Formula	Symmetry	Functional	Cell volume per atom [Å3/atom]
As$_{4}$Cs$_{2}$Sc$_{5}$Te$_{6}$Th$_{3}$	No. 166	DFT-r2SCAN	29.5